Formula; Symmetry; Case; Functional; Maximum first-shell bond length around carbon [angstrom]; Change in cell volume [%]
CGe2Se6; C222; at 1.5 gigapascals; DFT-PBE; 2.005; -4.546